PBEsol ΔSCF on r2SCAN geometries gives substitutional Mg on the Zr site neighboring substitutional Y on the Zr site (MgZr–YZr) in monoclinic zirconia (space group #14) (charge -1, atom: Mg with 7 O at 2.04 to 2.30 Å, part of the defect) (remark: such values missed their lab check, which had only other elements; the frozen core may make Mg's shifts 10 to 20% too large) a Mg 2p core-level shift with respect to Mg_Zr in the -2 charge state of 0.34 eV.